Calculated properties

Formula & Symmetry & System & Functional & Remark & Result \\
\hline
the reaction Rh(EtCp)(cod)* → Rh(EtCp)* + cod* on Rh(111) precovered with 1.3 (EtCp) per nm² & - & 1.57 nm² cell, cod: 1,5-cyclooctadiene & harmonic transition-state theory on RPBE//rev-vdW-DF2 & DFT didn't follow the whole path; may be too fast, as any rise to the separated fragments isn't counted; the reactant is unbound in this method, so this means little & lg(k$_{fwd}$/s⁻¹) at 200 °C -7.3; lg(k$_{fwd}$/s⁻¹) at 300 °C -3.6; lg(k$_{fwd}$/s⁻¹) at 400 °C -1.1 \\
Al$_2$O$_3$/Al$_{0.25}$Ga$_{0.75}$N(0001) & - & Al atom (bonded to 3 N at 1.80 to 1.82 Å; 2.4 Å from the defect's centre; 3.3 Å into the Al0.25Ga0.75N from the interface at the Ga face (0001) of Al0.25Ga0.75N) at an N vacancy (charge +3; 4.0 Å into the Al0.25Ga0.75N from the interface at the Ga face (0001) of Al0.25Ga0.75N) in a stack & r²SCAN ΔSCF on HSE06 geometries & atoms' shifts narrowly missed their lab check; one small model of the interface; the glass has partly ordered; the frozen core made Al's shifts 12% off in test molecules & Al 2p BE shift vs. the same atom without the defect 1.74 eV \\
amorphous multicomponent oxide with In, Ga and Zn cations in a mole ratio of 1:3:6 & - & Zn atom (with a share of the trapped electrons; neighbours O at 1.94, 1.98 and 1.99 Å; nearest metal Zn at 2.39 Å; 3.46 Å from the defect) at interstitial H (charge -1; as a hydroxyl; nearest metals Zn at 2.2 Å, Zn at 2.4 Å, Ga at 2.4 Å, Zn at 2.7 Å and Zn at 2.8 Å) & r²SCAN & such values missed their lab check; a learned potential made the glass; metals trap two of the electrons, and in HSE06 such forms are almost never as stable as charge +1; includes a lasting rearrangement of the glass; the sign means little, as η is near 1 & C_Q(⁶⁷Zn) -8.3 MHz; quadrupolar asymmetry parameter η$_Q$ 0.99 \\
Ga$_7$AlAs$_8$ & F-43m, no. 216 & Li substituting for Al, ordered phase of the alloy, optimal growth conditions for incorporation, chemical potentials of -1.15 eV (Li) and -1.23 eV (Al) relative to their elemental references & r²SCAN with HSE06 band edges + a hydrogenic model with r²SCAN's band mass & not checked against measurements & formation energy at the VBM for charge state 0 2.33 eV; formation energy at the VBM for charge state -1 2.36 eV \\
substitutionally As-doped HfS$_2$ (P-3m1, 5.56% of S sites, 1.7×10²¹ cm⁻³) & - & layered crystal in bulk form, neutral dopant superlattice, r2SCAN+rVV10 cell parameters of the undoped host, SOC excluded & HSE06 on r²SCAN+rVV10 geometries & not checked against measurements; the valence band edge is ill-defined & energy shift on doping of the lowest component of the split valence band maximum in the minority-spin channel -0.239 eV; minority-spin spectral weight carried by the lowest level arising from the splitting of the valence band maximum (VBM) 54 %; doping-induced energy shift of the second-lowest VBM sublevel, minority spin 0.124 eV; spectral weight of the second-lowest minority-spin level derived from the valence-band edge 8 %; minority-spin shift upon doping of the 3rd-lowest valence-band-edge sublevel 1.307 eV; spectral weight, third-lowest split VBM level, minority spin 33 % \\
amorphous In-Ga-Zn oxide (In:Ga:Zn = 2:1:2) & - & O atom (neighbours Ga at 1.88 Å (which has 4 O), Ga at 1.90 Å (4 O), Zn at 2.04 Å (4 O), In at 2.29 Å (5 O)), defect-free, quenched sample 5, 1 eV broadening, energy scale calibrated to ZnO's measured peak & r²SCAN with half a core hole & not checked against measurements; a learned potential made the glass & oxygen K-edge photoabsorption cross section at peak 1 of 2 1.05 Mb; peak absorption cross section at the oxygen K edge (2nd peak out of 2) 1.21 Mb \\
Ir(CH$_2$CHCH$_2$)$_3$(ads) → Ir(CH$_2$CHCH$_2$)$_2$(CH$_2$CCH$_2$)(ads) + H(ads) on Ir(211) at a H precoverage of 5.5 nm⁻² & - & in-plane cell area 1.82 nm² & harmonic transition-state theory on rev-vdW-DF2 & this method missed its lab check on clean surfaces' barriers; any barrier to entering the layer is left out; may be too fast, as any rise to the separated fragments isn't counted & log10 of the reactive sticking coefficient at 300 °C, neglecting site blocking by the layer 0.0 \\
polar orthorhombic (Pca21) ZrO2 with Nd on 6.25% of the cation sites and compensating vacancies on 1.56% of the O sites & - & (001) film at -2% biaxial strain, one quasi-random Zr30Nd2O63 cell, single domain, axis 1 the long one and 3 along the polarization as counted from fluorite & DFT-LDA & not checked against measurements & effective piezoelectric coefficient d$_{33}$,f of a clamped film along the film normal -4.08 pm/V \\
(110) ZnF$_2$ & - & reaction Zn* + 2 F* + PEt3(g) → Zn vacancy + ZnF2(PEt3)(g) at a top Zn atom (originally bonded to 5 F), surface area of 1.65 nm² per cell & RPBE//r²SCAN+rVV10 & not checked against measurements & energy change of the overall reaction per etched atom 1.00 eV \\
monoclinic ZrO$_2$ & - & Be substituting for Zr, μ$_{tot}$(q = -1) = 1 μB, μ$_{tot}$(q = -2) = 0 μB & HISS & it has rearranged away from the named sites; one charge is never the lowest (negative U); such values missed their lab check & structural relaxation energy of the q = -1 state from the atomic positions of the q = -2 state 1.37 eV; Huang-Rhys parameter for charge state -1, from the relaxed geometry of charge state -2 32; 1D effective phonon energy ħΩ, charge -1, -1/-2 CCD 38 meV; structural relaxation energy of the q = -2 state from the atomic positions of the q = -1 state 1.57 eV; Huang-Rhys parameter for charge state -2, from the relaxed geometry of charge state -1 34; 1D effective phonon energy ħΩ, charge -2, -1/-2 CCD 43 meV \\
reaction Ru(CO)$_5$* → Ru(CO)$_4$* + CO* on Al-terminated RuAl(100) whose surface already holds 6.2 CO per nm² & - & in-plane cell area 1.61 nm² & harmonic transition-state theory on r²SCAN+rVV10//rev-vdW-DF2 & the same calculation in rev-vdW-DF2 missed its lab check on clean surfaces' barriers; may be too fast, as any rise to the separated fragments isn't counted & lg(k$_{fwd}$/s⁻¹) at 200 °C 9.4; lg(k$_{fwd}$/s⁻¹) at 300 °C 10.4; lg(k$_{fwd}$/s⁻¹) at 400 °C 11.0 \\
In$_2$O$_3$ (amorphous) & - & O atom (bonded to 4 In; 3.59 Å from the defect) at an O vacancy holding one H (charge +1; as H on metal; the missing O was bonded to 4 In; nearest metals In at 2.0 Å, In at 2.1 Å, In at 2.2 Å, In at 2.9 Å and In at 3.5 Å) & r²SCAN & not checked against measurements; a learned potential made the glass; without the cell's charged background, about 0.2 eV higher per unit of positive charge; with the core hole its sign may differ & O 1s binding energy shift without final-state effects, relative to the O average in the defect-free film -0.40 eV; O 1s BE shift (initial state only, same atom, defective minus pristine) -0.03 eV \\
α-SiO$_2$ (cristobalite) (101) functionalized with 4.9 OCH$_3$ groups per nm² & - & etch step (*O)3Si(OCH3) + HF(g) + H2O(g) → (*O)3SiF + CH3OH(g) + H2O(g) (HF replacing OCH3, with H2O as the proton's relay), simulation cell of 1.63 nm² & HSE06-D3(BJ)//r²SCAN+rVV10 with a CCSD(T) cluster correction & r2SCAN+rVV10 missed its lab check on barriers & forward barrier from the adsorbed state 1.12 eV; relative TS energy (separated reactants = 0) 0.12 eV; reverse barrier from the adsorbed products 0.35 eV; overall activation barrier including desorption (largest uphill energy difference from any state to a later one) 1.12 eV \\
defective BaTiO$_3$ in the perovskite structure with 1 O vacancy and 1 Ti-site Zn per 8 f.u. & - & lowest-energy ordering found, stress-free Cm structure, pseudocubic setting with a ≤ b ≤ c, clamped single-domain response at 0 K & GGA-PBEsol & the same calculation in r2SCAN+rVV10 missed its lab check; the cell is polar, so this may be a frozen ferroelectric's response & smallest eigenvalue of the static dielectric tensor 35.4; intermediate principal static dielectric constant 89.3; largest eigenvalue of the static dielectric tensor 111 \\
Si(100)-(2×1) with one Si–OH and one Si–H on every dimer (same-side OH ordering along the row) & - & reaction O-H* + O-SiH2(NEt2)* → (O)2SiH2* + HNEt2 (later ligand exchange; following O-H* + SiH2(NEt2)2 → O-SiH2(NEt2)* + HNEt2; the grafted Si is bonded to one O of the surface), in-plane supercell area of 1.18 nm² & transition-state theory on HSE06-D3(BJ)//r²SCAN+rVV10 with a CCSD(T) cluster correction & r2SCAN+rVV10 missed its lab check on barriers; may be largely strain & base-10 logarithm of the rate constant in s⁻¹ for crossing the activation barrier at 100 °C 0.4; base-10 logarithm of the rate constant in s⁻¹ for crossing the activation barrier at 200 °C 3.0; base-10 logarithm of the rate constant in s⁻¹ for crossing the activation barrier at 300 °C 4.6; base-10 logarithm of the rate constant in s⁻¹ for crossing the activation barrier at 400 °C 5.8 \\
alpha-Al$_2$O$_3$ & - & Ga substituting for Al adjacent to Zn substituting for Al, charge -1, atom: Zn with 6 O at 1.94 to 2.19 Å, part of the defect & PBEsol ΔSCF on r²SCAN geometries & such values missed their lab check, which had only other elements & Zn 2p core-level binding energy shift relative to substitutional Zn on the Al site in charge state -1 0.00 eV \\